crystal	space group	system	theory	result
(100)-oriented GaFrP surface	#71	thickness t = 7.7 Å	HSE	ionization energy 2.76 eV
ZrNa2Cl6	#148	2D form, layer count 2	HSEsol	calculated band gap 5.08 eV
(101)-oriented Al2BaTe4 surface	#125	thickness t = 5.2 Å	GGA-PBEsol	electron affinity 3.05 eV
Al2GeSe	Pmmm	-	HSE	density of states within about 0.4 eV of the Fermi level 0.190 states/eV per atom